formula  symmetry  system  functional  result
Al5N3As2  I4/mmm  -  MS-B86bl  electronic density of states near the Fermi level (within about 0.2 eV) 0.132 states/eV per atom
C2N4O4Te3  C2/c  -1.2% uniaxial strain along [010]  rVV10  volume 17.1 Å³ per atom